r2SCAN meta-GGA gives Ti2TaCo6Ge3 [I4/mmm] an enthalpy of formation of -0.31 eV/atom.

r2SCAN meta-GGA gives HfAuAl intermetallic [P4_122] a mean atomic volume of 17.6 Å3/atom.

r2SCAN meta-GGA gives HfCoH6 [F-43m] a net magnetic moment μ of 0.00 μB per atom.

r2SCAN meta-GGA predicts that Na2C2O4(CO3) [P-1] (species: CO2, start: crystal) (remark: the crystal is unstable) has a CO2 release energy of -0.27 eV per molecule.